First-principles data

Al6Te7Se in Pm; r2SCAN+D3(BJ) (remark: doubtful: it includes the strain energy of another functional's geometry); formation energy per atom -0.43 eV per atom
Mn$_{4}$NiCo$_{3}$ in Im-3m; PET-OMat-S (machine-learned potential); formation energy per atom -0.06 eV per atom
BaScCuTe3 in Cmcm; DFT-r2SCAN; formation energy per atom -1.37 eV per atom
ordered YGa$_{0.2}$Al$_{0.8}$ in P4/mmm; r2SCAN+SOC (remark: doubtful: it includes the strain energy of another functional's geometry); formation energy per atom -0.50 eV per atom
NiCo$_{2}$PtGe$_{4}$ in Pm; LAK (remark: doubtful: it includes the strain energy of another functional's geometry); formation energy per atom -0.08 eV per atom
monoclinic Sn3MoHfSe10 in Cm; r2SCAN+rVV10; formation energy per atom -0.62 eV per atom
BaY2S3 in P-3m1; DFT-r2SCAN; formation energy per atom -2.33 eV per atom
CoPtB2 in C2/m; DFT-PBEsol; formation energy per atom -0.14 eV per atom
LuLiS$_{2}$ in I4$_{1}$/amd; PET-OMAD-S (machine-learned potential); formation energy per atom -1.73 eV per atom
SnGe3S4Se4 in P222; PET-MAD-S 1.6+D3(BJ) (machine-learned potential) (remark: doubtful: it relaxed to a cell whose proportions differ from the given one's by over 8%); formation energy per atom -0.34 eV per atom
ordered In$_{0.5}$Ga$_{0.5}$As in I-42m; DFT-r2SCAN; formation energy per atom -0.41 eV per atom
Ba4Sn2SiGe9 in Cm; PET-MAD-S 1.6 (machine-learned potential); formation energy per atom -0.35 eV per atom